Simulation summary

monoclinic HfO2 (No. 14), La_Hf–V_O by HSE06 → (+/2+) thermodynamic transition level above the valence band edge 0.16 eV, (+/2+) thermodynamic transition level below the conduction band edge 5.53 eV, (0/+) thermodynamic transition level above the valence band edge 3.94 eV, (0/+) thermodynamic transition level below the conduction band edge 1.75 eV, (−/0) thermodynamic transition level above the valence band edge 4.59 eV, (−/0) thermodynamic transition level below the conduction band edge 1.10 eV
Na1 P15 (No. 2), Si_P defect, site 2i at 0.34 0.69 0.93 by HSE06 → (0/+) thermodynamic transition level above the valence band edge 0.57 eV, (0/+) thermodynamic transition level below the conduction band edge 1.47 eV, (−/0) thermodynamic transition level above the valence band edge 0.94 eV, (−/0) thermodynamic transition level below the conduction band edge 1.10 eV